Calculated properties

formula  space group  system  method  remark  result
monoclinic zirconia  -  defect pair of yttrium at the zirconium position and yttrium at the zirconium position  HSE06  the host may rearrange around Y_Zr–Y_Zr(+2)  total magnetic moment in charge state +2 2 μB
orthorhombic Sr₂YGaS₅  Cmc2₁, #36  (100) facet, top layer Sr₂YGaS₅, then Sr₂YGaS₅, from the bulk band edges  r2SCAN  -  E_vac − E_VBM 5.40 eV
rhombohedral Na₂Mn₃Cl₈  R3̄m, #166  (0001) facet, top layer Na, then 4 Cl, from the bulk band edges  HSE06  -  E_vac − E_VBM 6.05 eV
β-gallium oxide  -  defect pair of nitrogen at the oxygen position and an oxygen-site vacancy  r2SCAN  -  metastable (+/0) defect level above the top of the valence band 2.50 eV; metastable acceptor ionization energy (0/-) 1.99 eV